According to DFT-LDA, a (001) thin film of FeS2 (thickness ~8 Å, Se replacing the outermost S atoms) has an average nearest-neighbor distance of 2.151 angstrom, a vertical distance between the top and bottom atoms of 6.894 angstrom and a distance from a substituent to the closest unsubstituted atom of the slab of 2.253 angstrom.
According to WC, Y substituting for Zr in ZrO2 (space group P42/nmc) (1 in 8) has a total spin magnetic moment of the cell of 0.946 μ_B and a maximum spin magnetic moment on a single atom of 0.070 μ_B.
At the BLYP level, an atomically thin sheet of MnPS3 (remark: not the ground state) shows a WF of 4.82 eV.
According to r²SCAN+D4, Se_Te in a sheet of CuTe (sublattice concentration 1/16) (remark: doubtful) has a WF of 4.78 eV.
According to DFT (r2SCAN), ThHf3Pd12 (space group P-3m1) has an electronic DOS in a window of about ±0.4 eV centered on the Fermi energy of 0.170 states/eV per atom and an E_mix (ref. ThPd3 and HfPd3, both P63/mmc) of 22.30 meV per atom.
At the DFT-LDA level, a TiVS2(010) slab (space group Pmc21) (11.6 Å thick layer) (remark: doubtful: it includes the strain energy of another functional's geometry) shows a γ_surf of 2.13 J/m².
At the DFT-LDA level, Ga4SbAs3 (space group P-43m) shows an aggregate shear-wave velocity VS of 2.730 km/s and a Debye temperature from elastic wave velocities of 315.1 K.
According to DFT (PBEsol), Na3AgO (space group Pm-3m) (remark: doubtful: the gap is so narrow that the bands may be inverted) has an electron band mass of 0.18 mₑ.